formula & space group & functional & volume per atom [A^3/atom] \\
\hline
MnCrF₄ & I4₁md & DFT (r2SCAN) & 13.2 \\
PtC6BiTe & P3m1 & r²SCAN+rVV10 & 16.2 \\
(H₃O)KSO₄ & Cc & r²SCAN+rVV10 & 11.7 \\
SrMn₂H₆ & P6/mmm & DFT (r2SCAN) & 10.2 \\